Within PET-OMat-S (machine-learned potential), a neutral Mg antisite on the Pb site in MgPbO$_{2}$ (P4/nmm, No. 129) (32-atom supercell, referenced to the pure elements) is found to have a formation energy of -2.01 eV.
A neutral B interstitial defect in CuAl$_{7}$ (Pmmm, No. 47) (32-atom supercell, Al-rich conditions) was studied in PET-MAD-S 1.6 (machine-learned potential), where its formation energy equals 1.25 eV.
A neutral Al vacancy defect (site 2 of 3) in MgAl$_{2}$ (Cmmm, No. 65) (36-atom supercell, Mg-rich conditions) was studied in r²SCAN, where its formation energy equals 0.74 eV.
Within r²SCAN+SOC, a neutral Al antisite on the Zr site (next to 12 Al, 1 Sr and 3 Zr) in SrCaZr$_{2}$Al$_{8}$ (Cm, No. 8) (36-atom supercell, referenced to the pure elements) (remark: doubtful: it includes the strain energy of another functional's geometry) is found to have a formation energy of 2.26 eV.
A neutral As antisite on the Sb site in In$_{2}$GaAs$_{2}$Sb (P3m1, No. 156) (24-atom supercell, referenced to the pure elements) was studied in LAK (remark: doubtful: it includes the strain energy of another functional's geometry), where its formation energy equals -0.79 eV.
A neutral Al vacancy (4-fold site) in BaAl4 (I4/mmm) (25-atom cell, Ba-rich) was studied in PBEsol, where its formation energy equals 0.96 eV.
Within RPBE, a neutral Ge vacancy (site 4 of 4) in SiGe (P3m1) (32-atom cell, Ge-rich) is found to have a formation energy of 3.15 eV.
A neutral Se vacancy in a sheet of Al2SeS (36-atom cell, from the pure elements) was studied in revPBE+D3(BJ) (remark: doubtful: it includes the strain energy of another functional's geometry), where its formation energy equals 2.74 eV.
Within optB86b-vdW, a neutral Hf vacancy in Hf2Ta3C5 (C2/m) (30-atom cell, from the pure elements) (remark: doubtful: it includes the strain energy of another functional's geometry) is found to have a formation energy of 6.08 eV.
Within LDA, a neutral Mo vacancy defect (site 4 of 4) in Mo$_{4}$SSe$_{7}$ (P3m1, No. 156) (36-atom supercell, referenced to the pure elements) (remark: doubtful: it includes the strain energy of another functional's geometry) is found to have a formation energy of 5.61 eV.
Within PBEsol, a neutral Nb antisite on the Co site in TiNbCo$_{4}$ (F-43m, No. 216) (24-atom supercell, referenced to the pure elements) is found to have a formation energy of 0.94 eV.
Within LDA, a neutral P vacancy defect (site 2 of 5) in GaAl$_{4}$P$_{5}$ (Cm, No. 8) (30-atom supercell, referenced to the pure elements) (remark: doubtful: it includes the strain energy of another functional's geometry) is found to have a formation energy of 3.82 eV.
Within r²SCAN, neutral interstitial Sn in NbSn$_{2}$S$_{4}$Se$_{2}$ (P3m1, No. 156) (36-atom supercell, referenced to the pure elements) (remark: doubtful: it includes the strain energy of another functional's geometry) is found to have a formation energy of 1.96 eV.
Within PBE, a neutral Ag vacancy defect in Zr$_{2}$Ag (I4/mmm, No. 139) (27-atom supercell, Ag-rich conditions) is found to have a formation energy of 1.30 eV.
Within PBE+D3, a neutral S vacancy defect in B1 magnesium sulfide (32-atom supercell, Mg-rich conditions) (remark: doubtful: it includes the strain energy of another functional's geometry) is found to have a formation energy of 1.36 eV.
A neutral S vacancy defect (next to 2 Hf and 1 Ti) in HfTiS$_{2}$Se$_{2}$ (Pm, No. 6) (24-atom supercell, referenced to the pure elements) was studied in PBE+D3(BJ), where its formation energy equals 3.24 eV.
A neutral Bi antisite on the Se site in a sheet of BiSbSeTe$_{2}$ (20-atom supercell, referenced to the pure elements) was studied in MACE-MPA-0+D3(BJ) (machine-learned potential), where its formation energy equals 1.51 eV.
A neutral P antisite on the Ga site (site 2 of 2) in Ga$_{3}$AlP$_{4}$ (P-4m2, No. 115) (32-atom supercell, referenced to the pure elements) was studied in PBE, where its formation energy equals 2.60 eV.
A neutral Ga-on-Al antisite (next to 2 As and 2 Sb) in Ga3Al2AsSb4 (Imm2) (50-atom cell, from the pure elements) was studied in r²SCAN+D3(BJ) (remark: doubtful: it includes the strain energy of another functional's geometry), where its formation energy equals 0.18 eV.
Neutral interstitial Si in Li$_{15}$Si$_{4}$ (I-43d, No. 220) (38-atom supercell, Li-rich conditions) was studied in PBEsol, where its formation energy equals 1.16 eV.
A neutral Nb vacancy defect (site 1 of 2) in LaScNb$_{2}$O$_{8}$ (I-4, No. 82) (24-atom supercell, referenced to the pure elements) was studied in PBE, where its formation energy equals 15.46 eV.
Within LDA, a neutral Al interstitial in InAlPAs (Pm) (24-atom cell, from the pure elements) (remark: doubtful: it includes the strain energy of another functional's geometry) is found to have a formation energy of 2.82 eV.
A neutral Si antisite on the Cr site in a sheet of chromium silicon telluride (30-atom supercell, referenced to the pure elements) was studied in revPBE (remark: doubtful: it includes the strain energy of another functional's geometry), where its formation energy equals 1.12 eV.
A neutral O vacancy defect (next to 6 Mg) in Mg$_{2}$ZnO$_{3}$ (P-3m1, No. 164) (biaxial ε$_{∥}$ = +1.2% in (0001) ({111} in cubic indices), 24 atoms/cell, μ$_{i}$ from the pure elements) was studied in LDA, where its formation energy equals 7.32 eV.